When SrBi2ScO6 [R3] is calculated with r2SCAN meta-GGA, the Drude plasma frequency is 0.49 eV, the r.m.s. Fermi speed is 1.64 ×10⁵ m/s, the electrical resistivity times electron MFP is 374 ×10⁻¹⁶ Ω m², the plasma frequency along the direction where it is lowest is 0.45 eV, the maximum plasma frequency is 0.55 eV and the best-axis ρλ is 318 ×10⁻¹⁶ Ω m².
When Mg(VO)$_{2}$(PO$_{4}$)$_{2}$·4H$_{2}$O [I4/m] is calculated with r2SCAN+U, the K$_{0}$ is 80 GPa.
We ran r2SCAN meta-GGA on Ca$_{2}$CdNpO$_{6}$ [R3] and found that its m$_{e}$* (DOS) is 3.6 m0, its CB effective density of states at 300 K is 1.7e+20 cm^-3, its CB1–CB2 separation within the CBM spin channel is 0.08 eV, its effective hole mass for density of states calculations is 38 m0, its effective DOS N$_{v}$ (T = 300 K) is 5.8e+21 cm^-3 and its VB1–VB2 splitting in the spin channel of the VBM is 0.51 eV.
We ran r2SCAN meta-GGA on Rb4Ge3B6O17 [Cc] and found that its K$_{0}$ is 43 GPa.
When MgNi(TeO3)2 [C2/c] is calculated with r2SCAN+U, the Weiss temperature θ$_{W}$ is -14 K.
We ran r2SCAN meta-GGA on Sm3Tb5N8 [R-3m] and found that its hole effective mass in the ab plane is 0.45 m0 and its m$_{h}$* along c is 0.47 m0.
When CrNi$_{2}$Pd$_{6}$ [Fmmm] is calculated with r2SCAN meta-GGA, the electric field gradient V$_{zz}$ at Cr is 1.73 ×10²¹ V/m², the Cr quadrupolar asymmetry parameter η$_{Q}$ is 0.14, the absolute value of eQV_zz/h at the chromium nucleus is 6.28 MHz, the Cr NQR frequency ν$_{NQR}$ (highest line) is 3.15 MHz, the electric field gradient V$_{zz}$ at Ni is 7.08 ×10²¹ V/m² and the Ni quadrupolar asymmetry parameter η$_{Q}$ is 0.05.
We ran r2SCAN+rVV10 on AgCd$_{2}$GaSe$_{2}$S$_{2}$ [Pm] and found that its solar energy absorption of an opaque layer is 78 %, its visible light transmittance of a 10 nm film is 74 %, its spectral width of the hyperbolic regime is 0.00 eV and its absorptive part ε$_{2}$ of the interband dielectric function averaged from 800 to 2500 nm is 1.4.